Computed values

- AlCo2CuO4 (C2/m), -2% isotropic strain within the (001) plane: GGA-PBE a-axis lattice constant 11.38 Å, lattice constant b 2.823 Å, cell length c 5.053 Å, density 5.614 g/cm3, mean nearest-neighbour distance 1.868 Å, shortest center-to-vertex distance in the Al coordination polyhedron 1.843 Å
- B2 CoGa, uniaxially strained by +1.6% along [111]: PET-MAD-S 1.6 (machine-learned potential) lowest q = 0 optical phonon frequency ν_opt (minus sign if imaginary) 223.3 1/cm
- CdMgO6Zn4 (Cm), uniaxially strained by -0.8% along [010]: mBJ average electron effective mass 0.36 m_e
- Pb2ZrHfO6 (Pmm2), -0.8% uniaxial strain along [001]: GGA-PBE average electron effective mass 0.33 m_e